First-principles data

* cubic VN in Fm3̄m, under (110)[11̄0] shear, all other stress components relaxed: DFT (r2SCAN) (remark: in r2SCAN the structure is unstable, or nearly so, even before it's strained; run without spin, though a magnetic state lies lower at the highest stress) strain normal to the plane (at 1.4% shear strain) 0.0 %, strain normal to the plane (at 3.5% shear strain) 0.2 %, strain normal to the plane (at 7% shear strain) 0.8 %, strain normal to the plane (at 10.5% shear strain) 1.7 %, strain normal to the plane (at 14% shear strain) 3.0 %, strain normal to the plane (at 17.5% shear strain) 4.6 %
* amorphous In-Ga-Zn oxide (In:Ga:Zn = 2:1:3), O atom (bonded to 3 In; 3.38 Å from the defect) at interstitial H (charge -1; as a hydroxyl; nearest metals Zn at 2.5 Å, In at 2.7 Å, Zn at 2.7 Å, Zn at 2.8 Å and In at 3.1 Å): LAK on r2SCAN geometries (remark: such values missed their lab check; a learned potential made the glass; metals trap two of the electrons, and in HSE06 such forms are almost never as stable as charge +1; includes a lasting rearrangement of the glass) quadrupole coupling C_Q of ¹⁷O 4.26 MHz
* orthorhombic RhSi in Pnma, Cl bound to the Si vacancy, Cl coordinated by 6 Rh and 2 Si, vacancy formation energy included, Cl from HCl releasing H₂, removed Si referenced to elemental Si: DFT (r2SCAN) (remark: not checked against measurements) solution energy (without zero-point energy) 3.90 eV, solution energy (with zero-point energy) 3.89 eV
* wurtzite GaN in P6₃mc, As-Be pair (As_N–Beᵢ), charge state +2, Cs symmetry: DFT (r2SCAN) mean distance from Be to 3 N neighbours (for the defect's Be) 1.707 Å, net spin moment 0 μB
* B1 MgO, Al-Ti pair (AlMg–TiMg), charge +1, spin 1, about C2v symmetry, nucleus: Mg with 6 O at 2.09 to 2.30 Å, 2.98 Å from the atom with the most spin, mean of 2 alike: hybrid DFT (HSE06) quadrupole coupling eQVzz/h of ²⁵Mg 6.00 MHz, field-gradient asymmetry η 0.18, net spin on the atom (in its Voronoi cell) 0.011 electrons, net d spin on the atom (in its PAW sphere) 0.001 electrons
* amorphous oxide of Ga and Zn in the atomic ratio 2:1, Zn atom (bonded to 4 O; 3.89 Å from the defect) at an O vacancy holding one H (charge +1; as H on metal; the missing O was bonded to 2 Ga and 1 Zn; nearest metals Ga at 1.6 Å, Zn at 2.4 Å, Ga at 2.4 Å, Ga at 3.1 Å and Ga at 3.1 Å): DFT (r2SCAN) (remark: such values missed their lab check; a learned potential made the glass) quadrupole coupling C_Q of ⁶⁷Zn 26.0 MHz, field-gradient asymmetry η 0.25
* isolated Ir adatom on the bare InP(110) surface: r2SCAN+rVV10 in VASP (remark: this method missed its lab check on barriers; the adatom is metastable, as it's lower once it enters or rearranges the surface; it may sink or react before it hops; it lies within the top layers, so is no ordinary adatom; probably depends on the cell's size) hopping diffusion barrier in the easiest direction 0.465 eV
* a-SnO₂, reaction Sn-O + NH3 → Sn-NH2 + H-O of one molecule with one Sn-O bond, pre-reaction complex at one 2.05 Å bond chosen for its low TS energy, attacked Sn coordinated by 5 O, leaving O by 3 Sn at 106° and 126° to that bond: r2SCAN+rVV10 (remark: a learned potential made the glass; other bonds change too) distance from the attacked Sn to the leaving O 2.11 Å, distance from the attacked Sn to the molecule's N 2.78 Å, distance from the molecule's N to the transferred H 1.04 Å, distance from the leaving O to the transferred H 1.67 Å
* Li/In co-substituted wurtzite ZnO with cation-site fractions of 16.7% Li and 16.7% In, zero stress, one Zn₃₂Li₈In₈O₄₈ SQS supercell, coherent switching path through the planar layered-hexagonal structure: DFT-LDA (remark: not checked against measurements) switching barrier 55.9 meV per formula unit, energy of the reversed state relative to the start, with the dopants left in place -0.7 meV per formula unit, spontaneous polarization (half the charge switched along c) 79.4 μC/cm²
* H adsorbed on the Al/Co-terminated (110) surface of CoAl with 4.4 preadsorbed O atoms per nm², 0.91 nm² of surface per periodic cell: optB88-vdW//rev-vdW-DF2 (remark: the same calculation in rev-vdW-DF2 missed its lab check on clean surfaces; the layer rearranges into a lower form than its reference) formation energy (against H2(g)) -0.71 eV, change in adsorption energy from the clean surface (positive if weaker) -0.03 eV
* α-cristobalite SiO2(101) with 4.9 single silanols per nm², reaction O-GaMe2* + Me2NNH2 → O-GaMe(NHNMe2)* + CH4 (co-reactant's ligand exchange; following O-H* + GaMe3 → O-GaMe2* + CH4; the grafted Ga is bonded to one O and one OH of the surface), 1.63 nm² cell: r2SCAN+rVV10 length of the new Ga-N bond in the product 1.86 Å, length of the new H-O bond in the product 0.98 Å
* hexagonal La₂O₃ in P3̄m1, Hf-vacancy pair (HfLa–VLa), energetically preferred configuration in each charge state: hybrid DFT (HSE06) (remark: not checked against measurements) change in formation energy at a hydrostatic volume change of -1.5% (charge -2, Fermi level at the valence band top) 57 meV, change in formation energy at a hydrostatic volume change of +1.5% (charge -2, Fermi level at the valence band top) -93 meV, change in formation energy at -2% biaxial strain in the (001) plane (charge -2, Fermi level at the valence band top) -179 meV, change in formation energy at +2% biaxial strain in the (001) plane (charge -2, Fermi level at the valence band top) -290 meV, change in formation energy at -1% strain under uniaxial stress along [100] in the most favourable orientation (charge -2, Fermi level at the valence band top) -102 meV, change in formation energy at +1% strain under uniaxial stress along [100] in the most favourable orientation (charge -2, Fermi level at the valence band top) -65 meV
* a single Ti adatom on θ-TaN(0001), with a full layer of NH in the places of the next N: rev-vdW-DF2 (remark: it has partly or wholly broken a bond of the surface; an idealized termination) distance to the nearest H atom (at its lowest site) 1.80 Å, height above the clean surface's outermost atom (at its lowest site) 0.06 Å, Bader charge (at its lowest site) 1.78 e, magnitude of its Hirshfeld spin moment (at its lowest site) 0.00 μB
* fully strained Al₀.₂₅Ga₀.₇₅As on (001) GaAs, Al atom (bonded to 1 H at 1.70 Å and 4 As at 2.44 to 2.76 Å; bonded to the added H; 3.9 Å into the Al0.25Ga0.75As from the interface) at interstitial H (charge -1; 4.8 Å into the Al0.25Ga0.75As from the interface) in a stack: r2SCAN ΔSCF on HSE06 geometries (remark: atoms' shifts narrowly missed their lab check; one small model of the interface; the alloy is an ordered stand-in; the frozen core made Al's shifts 12% off in test molecules) core-level Al 2p binding-energy shift (relative to the same atom without the defect) -0.73 eV
* beta-Si3N4 in P63/m, B on Si's site next to C on Si's site, net spin 1 μB at charge 0 and 0 μB at charge -1, in a metastable form at charge 0: DD-r2SCAN (remark: the pair isn't bound at some charges; such values missed their lab check) emission width at 0 K (electron capture at charge 0) 0.70 eV
* wurtzite CdSe in P6₃mc, Au atom occupying a Cd lattice site (AuCd): r2SCAN+rVV10 with HSE06 band edges + a polaron self-interaction correction (remark: spin-orbit coupling matters here, and is left out; less sure for a partly filled d or f shell; may be too deep; this method missed its lab check) transition level above valence band (0/-1) 0.93 eV, transition level below conduction band (0/-1) 0.65 eV
* (101) monoclinic HfO₂ surface in P2₁/c, monoclinic baddeleyite (a < b < c, β = 100°), 16.8 Å thick slab, 1×1 surface cell relaxed, cut across a 1.10 Å interplanar gap, symmetric O termination, topmost O atom: DFT (r2SCAN) outward displacement from the bulk site 0.14 Å, lateral displacement from the bulk site 0.23 Å, Bader charge -1.26 e, shortest O-Hf distance 1.949 Å
* a C dangling bond (backed by three Si) with added Cl near the interface of Al2O3 on 4H-SiC(0001), 1.1 Å into the 4H-SiC from interface 2, the C face, (000-1), of 4H-SiC against Al2O3: HISS (remark: one site in one model; a lower structure may be missing; the passivant doesn't stay bonded at the defect; the defect moves or rebonds away from this site; its depth differs with its charge; the same calculation in HSE06 missed its lab check) transition level above valence band of 4H-SiC (-1/-2) 2.03 eV
* monoclinic ZrO2 in P21/c, Cl on O's site next to N on O's site, charge -1, spin 1/2, on the O site with 4 Zr at a mean 2.21 Å and the O site with 3 Zr at a mean 2.09 Å, about C1 symmetry, nucleus: Zr with 7 O at 2.06 to 2.28 Å, 3.11 Å from the atom with the most spin: hybrid DFT (HSE06) (remark: not checked against measurements) quadrupole coupling eQVzz/h of ⁹¹Zr -7.61 MHz, field-gradient asymmetry η 0.84
* zinc-blende AlP in F-43m, Pb on Al's site: hybrid DFT (HSE06) (remark: spin-orbit coupling matters here, and is left out; this method missed its lab check) transition level above valence band (+1/0) 1.95 eV, transition level below conduction band (+1/0) 0.33 eV
* Mg-doped (101̄3)[12̄10] symmetric tilt GB in hcp Ru, one impurity atom per 0.67 nm²: DFT (r2SCAN) (remark: only its sign was checked against measurements; the host has moments that may be an artifact) Rice-Wang change in the work of separation per solute atom (negative if embrittling) (solute at its most stable site on either fracture surface) -1.48 eV, change in the work of separation per area (solute at its most stable site on either fracture surface) -0.36 J/m²
* 4H-SiC in P6₃mc, O-P pair (OC–PSi), polytype 4H, total charge Q = +2, local symmetry Cs: RPBE at r2SCAN's lattice mean distance from P to 3 C neighbours (for the defect's P) 1.792 Å, mean distance from O to 3 Si neighbours (for the defect's O) 1.855 Å
* corundum (Al₂O₃), Te atom occupying an O lattice site (TeO), spin magnetic moments of 1 and 0 μB in charge states -1 and -2, respectively: hybrid DFT (HSE06) (remark: one charge is never the lowest (negative U); from an extrapolated curve; such barriers missed their lab check, and real ones can be far lower) Marcus capture barrier (electron capture at charge -1) 0.23 eV
* amorphous In-Ga-Zn oxide (In:Ga:Zn = 4:1:1), In atom (bonded to 6 O; 3.89 Å from the defect) at an O vacancy (charge +2; the missing O was bonded to 3 In and 1 Ga; nearest metals Ga at 2.3 Å, In at 2.6 Å, In at 2.6 Å, In at 2.6 Å and Zn at 2.7 Å): DFT (r2SCAN) (remark: not checked against measurements; a learned potential made the glass; without the cell's charged background, about 0.2 eV higher per unit of positive charge; with the core hole its sign may differ) initial-state In 1s binding-energy shift (relative to its element's mean in the defect-free film) -0.11 eV, initial-state In 1s binding-energy shift (relative to the same atom without the defect) -0.10 eV